DFT results

compound & system & theory & remark & result \\
\hline
regular C-C bond with added O near the interface of SiO2 on the polar faces of 4H-SiC (model 4) & 1.1 Å into the 4H-SiC from interface 1, the Si face, (0001), of 4H-SiC against SiO2 & r2SCAN & one site in one model; the passivant doesn't stay bonded at the defect; the defect moves or rebonds away from this site; includes a wider rearrangement of the stack; not checked against measurements & binding energy (positive if bound) relative to a free O atom (Fermi level at the VBM of 4H-SiC) 5.43 eV \\
ordinary Si–Si bond with additional O in the vicinity of the interface of SiO$_{2}$ with (001) silicon (model 3) & 1.6 Å into the Si from interface 1 & r2SCAN & one site in one model; not checked against measurements & binding energy (positive if bound) relative to a free O atom (charge +1 before and after) 6.99 eV; binding energy (positive if bound) relative to a free O atom (charge 0 before and after) 7.21 eV; binding energy (positive if bound) relative to a free O atom (Fermi level at the VBM of Si) 7.21 eV; binding energy (positive if bound) relative to a free O atom (Fermi level at mid-gap of Si) 7.21 eV; binding energy (positive if bound) relative to a free O atom (Fermi level at the CBM of Si) 7.21 eV \\